Co₂Ag₃Cu₁₁ intermetallic (P3m1), uniaxial strain ∥ [0001]: -2.4% by MACE-MPA-0 (machine-learned potential) -> volume 13.0 Å³ per atom
V₂NbW₂C₅ (vanadium niobium tungsten carbide) (R3̄m), at a pressure of 10 GPa by PET-OMAD-S (machine-learned potential) -> volume 9.5 Å³ per atom